First-principles data

## delafossite LuAgO2
a fit to the RPA's screening (on r2SCAN's bands) results
screening parameter μ: 1.38 Å⁻¹

## Cs2KAg3P2 (R-3m)
a fit to the RPA's screening (on r2SCAN's bands) results
screening parameter μ: 1.17 Å⁻¹

## Ra2CaI6 (P-62m)
a fit to the RPA's screening (on r2SCAN's bands) results
screening parameter μ: 1.20 Å⁻¹

## α-quartz-type BPO4
a fit to the RPA's screening (on r2SCAN's bands) results
screening parameter μ: 1.49 Å⁻¹

## Cs2K3AgAs2 (C2221)
a fit to the RPA's screening (on r2SCAN's bands) results
screening parameter μ: 1.07 Å⁻¹

## LuSeBr (Pmmn)
a fit to the RPA's screening (on r2SCAN's bands) results
screening parameter μ: 1.23 Å⁻¹

## Cs2SBr6 (Fm-3m)
a fit to the RPA's screening (on r2SCAN's bands) results
screening parameter μ: 1.17 Å⁻¹

## RaBaSiS4 (Pnma)
a fit to the RPA's screening (on r2SCAN's bands) results
screening parameter μ: 1.26 Å⁻¹

## K4MgTe3O12 (R-3m)
a fit to the RPA's screening (on r2SCAN's bands) results
screening parameter μ: 1.37 Å⁻¹

## RbAgC2 (P42/mmc)
a fit to the RPA's screening (on r2SCAN's bands) results
screening parameter μ: 1.15 Å⁻¹

## ordered Mg1.5Zn1.5N2 (I213)
a fit to the RPA's screening (on r2SCAN's bands) results
screening parameter μ: 1.32 Å⁻¹

## BiSn2Se2I3 (P3m1)
a fit to the RPA's screening (on r2SCAN's bands) results
screening parameter μ: 1.13 Å⁻¹

## CsSr2Br4Cl (I4/mcm)
a fit to the RPA's screening (on r2SCAN's bands) results
screening parameter μ: 1.23 Å⁻¹

## γ-TeO2 (P212121)
a fit to the RPA's screening (on r2SCAN's bands) results
screening parameter μ: 1.29 Å⁻¹

## SrCaZn4N4 (P-3m1)
a fit to the RPA's screening (on r2SCAN's bands) results
screening parameter μ: 1.40 Å⁻¹

## K2PbCl6 (P21/c)
a fit to the RPA's screening (on r2SCAN's bands) results
screening parameter μ: 1.23 Å⁻¹